First-principles data

Within LAK on r2SCAN geometries, an O vacancy (charge +1; the missing O was bonded to 4 In; nearest metals In at 2.1 Å, In at 2.3 Å, In at 2.4 Å, In at 2.4 Å and Zn at 3.3 Å) in amorphous In-Zn oxide (In:Zn = 1:1) (remark: not checked against measurements; a learned potential made the glass; it may ionize in a larger cell; this form is never the stable one in HSE06) is found to have an In, Ga and H hyperfine-induced ESR width (SD of the full spectrum about its centre) of 192.9 mT, a square root of the second central moment of the full EPR spectrum due to In, Ga and H hyperfine interactions without the nucleus contributing most of 61.5 mT and a PR_spin (fraction of cell, ≈160 atoms) of 0.107. An O vacancy holding one H (charge 0; as H on metal; the missing O was bonded to 1 In, 1 Ga and 1 Zn; nearest metals Zn at 1.8 Å, In at 2.4 Å, Ga at 2.8 Å, In at 3.2 Å and Zn at 3.4 Å) in a-InGaZnO4 (low density, 5.53 g/cc) was studied in DFT (r2SCAN) (remark: not checked against measurements; a learned potential made the glass; it may ionize in a larger cell; this form is never the stable one in HSE06), where its In, Ga and H hyperfine-induced ESR width (SD of the full spectrum about its centre) equals 573.1 mT, its square root of the second central moment of the full EPR spectrum due to In, Ga and H hyperfine interactions without the nucleus contributing most equals 19.3 mT and its PR_spin (fraction of cell, ≈170 atoms) equals 0.028. An O vacancy (charge +1; the missing O was bonded to 1 In and 2 Ga; nearest metals Ga at 1.7 Å, In at 1.8 Å, Ga at 2.8 Å, Zn at 3.3 Å and Ga at 3.4 Å) in amorphous phase of In-Ga-Zn-O with 1:2:1 cation stoichiometry was studied in HSE06 on r2SCAN geometries (remark: not checked against measurements; a learned potential made the glass; this form is never the stable one in HSE06), where its In, Ga and H hyperfine-induced ESR width (SD of the full spectrum about its centre) equals 253.9 mT, its square root of the second central moment of the full EPR spectrum due to In, Ga and H hyperfine interactions without the nucleus contributing most equals 45.9 mT and its PR_spin (fraction of cell, ≈170 atoms) equals 0.043. An O vacancy (charge +1; the missing O was bonded to 3 In and 1 Zn; nearest metals Zn at 2.0 Å, In at 2.1 Å, In at 2.5 Å, In at 3.0 Å and Zn at 3.6 Å) in amorphous In-Ga-Zn oxide (In:Ga:Zn = 4:2:3) was studied in HSE06 on r2SCAN geometries (remark: not checked against measurements; a learned potential made the glass; it may ionize in a larger cell; this form is never the stable one in HSE06), where its In, Ga and H hyperfine-induced ESR width (SD of the full spectrum about its centre) equals 283.3 mT, its square root of the second central moment of the full EPR spectrum due to In, Ga and H hyperfine interactions without the nucleus contributing most equals 42.9 mT and its PR_spin (fraction of cell, ≈170 atoms) equals 0.065. Within HSE06 on r2SCAN geometries, an O vacancy holding one H (charge 0; as H on metal; the missing O was bonded to 1 In and 2 Zn; nearest metals Zn at 1.8 Å, Zn at 2.0 Å, In at 2.1 Å, In at 3.2 Å and Zn at 3.3 Å) in amorphous In-Zn oxide (In:Zn = 1:2) (remark: not checked against measurements; a learned potential made the glass; it may ionize in a larger cell; this form is never the stable one in HSE06) is found to have an In, Ga and H hyperfine-induced ESR width (SD of the full spectrum about its centre) of 312.8 mT, a square root of the second central moment of the full EPR spectrum due to In, Ga and H hyperfine interactions without the nucleus contributing most of 157.0 mT and a PR_spin (fraction of cell, ≈160 atoms) of 0.066. An O vacancy (charge +1; the missing O was bonded to 2 In and 1 Zn; nearest metals Zn at 1.8 Å, In at 2.2 Å, In at 2.3 Å, Zn at 3.2 Å and Zn at 3.3 Å) in amorphous In-Zn-O with In:Zn = 1:3 was studied in HSE06 on r2SCAN geometries (remark: not checked against measurements; a learned potential made the glass; it may ionize in a larger cell; this form is never the stable one in HSE06), where its In, Ga and H hyperfine-induced ESR width (SD of the full spectrum about its centre) equals 398.3 mT, its square root of the second central moment of the full EPR spectrum due to In, Ga and H hyperfine interactions without the nucleus contributing most equals 26.3 mT and its PR_spin (fraction of cell, ≈150 atoms) equals 0.045. Within LAK on r2SCAN geometries, an O vacancy (charge +1; the missing O was bonded to 4 Zn; nearest metals Zn at 1.9 Å, Zn at 2.0 Å, Zn at 2.8 Å, Zn at 2.9 Å and Zn at 3.2 Å) in amorphous phase of In-Ga-Zn-O with 1:3:6 cation stoichiometry (remark: not checked against measurements; a learned potential made the glass; this form is never the stable one in HSE06) is found to have an In, Ga and H hyperfine-induced ESR width (SD of the full spectrum about its centre) of 3.4 mT, a square root of the second central moment of the full EPR spectrum due to In, Ga and H hyperfine interactions without the nucleus contributing most of 2.7 mT and a PR_spin (fraction of cell, ≈150 atoms) of 0.051. Within DFT (r2SCAN), an O vacancy holding one H (charge 0; as H on metal; the missing O was bonded to 2 In, 1 Ga and 1 Zn; nearest metals Zn at 1.9 Å, Ga at 2.0 Å, In at 2.1 Å, In at 2.2 Å and Ga at 3.7 Å) in amorphous In-Ga-Zn oxide (In:Ga:Zn = 3:1:2) (remark: not checked against measurements; a learned potential made the glass; it may ionize in a larger cell; this form is never the stable one in HSE06) is found to have an In, Ga and H hyperfine-induced ESR width (SD of the full spectrum about its centre) of 618.3 mT, a square root of the second central moment of the full EPR spectrum due to In, Ga and H hyperfine interactions without the nucleus contributing most of 41.1 mT and a PR_spin (fraction of cell, ≈170 atoms) of 0.043.